Simulation summary

(-111)-oriented monoclinic HfO2 after surface hydroxylation (2.3 × 10¹⁴ terminal and 2.3 × 10¹⁴ bridging OH groups/cm²), surface O atom (bonded to 2 Hf, and to Hf of the adsorbate; accepting an H bond from O; 0.7 Å below the adsorbate-free surface's top heavy atom) beside reacted HfCl4 (split into Cl3Hf (on Hf and O) and Cl (on Hf)), at a coverage of 0.76/nm² / PBEsol ΔSCF on r²SCAN+rVV10 geometries (remark: its lab check passed, but had no case like this; other products may be lower) / core-level O 1s binding energy (from the vacuum level of the adsorbate-free surface, calibrated to one measured line): 535.68 eV / core-level O 1s binding-energy shift (relative to the substrate's own line): 0.33 eV